According to rev-vdW-DF2, the band of the antisymmetric deformation of CH3 bonded to Si (10 modes per cell) at the reacting site after the step O-H* + SiMe3(NMe2) → O-SiMe3* + HNMe2 on α-cristobalite SiO2(101) with 2.4 OSiMe3 and 2.4 OH per nm² (1.6 nm² cell) (remark: such values missed their lab check in r2SCAN+rVV10; one of several forms of this termination; the product may have lower forms) has an intensity-weighted ⟨ν̃_harm⟩ of 1405 cm^-1.